Simulation summary

r2SCAN molecular dynamics predicts that one impact of a neutral 50 eV Ar atom on Si(100)-(2×1):H with one H per dimer Si atom (polar angle 55° from the surface normal, flight line 1.74 Å from H 1.4 Å over the top and 0.54 Å from H 1.4 Å over the top, slab temperature 0 K, depth = distance below the highest host atom, negative if above) (remark: one trajectory, not a mean) has an E_kin of the projectile at 175.2 fs of 18.27 eV.